First-principles data

We ran HSE06+D3(BJ) on Ga substituting for Sn in ZrSnS3Se in Pmn21 (1 in 4) (remark: doubtful: it includes the strain energy of another functional's geometry) and found that its substitution energy is 0.8 eV. When neutral antisite Al on the Ni sublattice (Al<sub>Ni</sub>) (site 2 of 4) in Ni<sub>7</sub>Al<sub>3</sub> in C2/m (30-site supercell) is calculated with r²SCAN, the mean density of states in a window of roughly ±0.4 eV centred on E<sub>F</sub> is 0.623 states/eV per atom.